First-principles data

| Crystal | Symmetry | Functional | Result |
|---|---|---|---|
| Ba2MgTe3O12 | R-3m | r2SCAN | number of electrons in occupied 2p states per O atom 5.1; oxygen 2p band centre (filled states only, valence band top at zero) -2.42 eV |
| Sc5RhZn4 | P4/mmm | r2SCAN | elastic tensor component C11 125 GPa; elastic tensor component C12 79.2 GPa; elastic tensor component C13 72.8 GPa; elastic tensor component C33 124 GPa; elastic tensor component C44 68.2 GPa; elastic tensor component C66 68.8 GPa |